r2SCAN meta-GGA predicts that YOsGeSi [P21/m] has an average partial charge on yttrium by Bader partitioning of 1.72 e, an average partial charge on osmium by Bader partitioning of -1.96 e, an average partial charge on germanium by Bader partitioning of -0.75 e and an average partial charge on silicon by Bader partitioning of 1.00 e. r2SCAN meta-GGA gives Fe5 Mn1 Ta6 [No. 71] an average partial charge on tantalum by Bader partitioning of 0.81 e, an average partial charge on manganese by Bader partitioning of -0.76 e and an average partial charge on iron by Bader partitioning of -0.82 e. r2SCAN meta-GGA predicts that Ca2Mn2C2N [C2/m] has an average partial charge on calcium by Bader partitioning of 1.41 e, an average partial charge on manganese by Bader partitioning of 0.96 e, an average partial charge on carbon by Bader partitioning of -1.55 e and an average partial charge on nitrogen by Bader partitioning of -1.61 e. r2SCAN meta-GGA predicts that Nb12 Sb1 Sn3 [No. 47] has an average partial charge on niobium by Bader partitioning of 0.34 e, an average partial charge on tin by Bader partitioning of -0.98 e and an average partial charge on antimony by Bader partitioning of -1.15 e. r2SCAN+rVV10 predicts that InSn2Se4 [I-42d] has an average partial charge on indium by Bader partitioning of 1.15 e, an average partial charge on tin by Bader partitioning of 1.04 e and an average partial charge on selenium by Bader partitioning of -0.80 e. r2SCAN meta-GGA gives As4 Fe2 Hf3 Pd2 [No. 6] an average partial charge on hafnium by Bader partitioning of 1.67 e, an average partial charge on iron by Bader partitioning of 0.10 e, an average partial charge on palladium by Bader partitioning of -0.53 e and an average partial charge on arsenic by Bader partitioning of -1.04 e. r2SCAN meta-GGA gives Mg3 Rh3 Zn1 [No. 65] an average partial charge on magnesium by Bader partitioning of 1.54 e, an average partial charge on rhodium by Bader partitioning of -1.58 e and an average partial charge on zinc by Bader partitioning of 0.14 e. r2SCAN meta-GGA gives Ag1 Ba8 Pd5 [No. 82] an average partial charge on barium by Bader partitioning of 1.10 e, an average partial charge on palladium by Bader partitioning of -1.52 e and an average partial charge on silver by Bader partitioning of -1.20 e. r2SCAN meta-GGA predicts that B2 Co1 Ru2 [No. 127] has an average partial charge on cobalt by Bader partitioning of 0.19 e, an average partial charge on ruthenium by Bader partitioning of 0.15 e and an average partial charge on boron by Bader partitioning of -0.24 e. r2SCAN meta-GGA predicts that Al1 La2 Sn8 [No. 123] has an average partial charge on lanthanum by Bader partitioning of 1.34 e, an average partial charge on aluminum by Bader partitioning of 0.87 e and an average partial charge on tin by Bader partitioning of -0.45 e. r2SCAN+rVV10 gives C7H9FN2O2 [No. 2] an average partial charge on carbon by Bader partitioning of 0.69 e, an average partial charge on hydrogen by Bader partitioning of 0.10 e, an average partial charge on oxygen by Bader partitioning of -1.20 e, an average partial charge on nitrogen by Bader partitioning of -1.32 e and an average partial charge on fluorine by Bader partitioning of -0.69 e. r2SCAN meta-GGA predicts that disilver sulfide (Ag2S) [No. 129] has an average partial charge on silver by Bader partitioning of 0.33 e and an average partial charge on sulfur by Bader partitioning of -0.66 e.